Computed values

We ran DFT-LDA on TiV2Si6(001) (space group C222) (slab thickness = 12.8 Å) and found that its workfunction is 4.44 eV.
We ran r²SCAN+SOC on TiNbCN(110) (space group I4_1md) (slab thickness = 9.2 Å) and found that its workfunction is 3.40 eV.
We ran r²SCAN+rVV10 on CrNi2(001) (space group I4/mmm) (slab thickness = 16.0 Å) and found that its workfunction is 4.51 eV.
We ran HSE06 hybrid DFT on the (001) surface of Hf2TiC2 (space group C2/m) (5.9 Å film) and found that its workfunction is 2.76 eV.
We ran GGA-PBEsol on Ag2H2F5(100) (space group Immm) (slab thickness = 3.5 Å) and found that its workfunction is 7.80 eV.
When Ag2ClF2(001) (space group Fddd) (slab thickness = 9.5 Å) is calculated with MS-PBEl, the workfunction is 6.15 eV.
We ran DFT-LDA on a two-dimensional crystal of InGe6Te8 (space group R-3) (1-layer) (remark: doubtful) and found that its workfunction is 5.25 eV.
When Pt2Au(100) (space group I4/mmm) (slab thickness = 7.0 Å) is calculated with HSE06 hybrid DFT, the workfunction is 4.94 eV.